Calculated properties

Q: What does HSE06 give for MgSnF6 (Fm-3m, no. 225)?
A: The density ρ is 3.466 g/cc, the average nearest-neighbor distance is 1.969 angstrom, the lattice constant a is 7.898 angstrom and the average distance from the Sn site to its 6 nearest neighbors is 1.967 angstrom.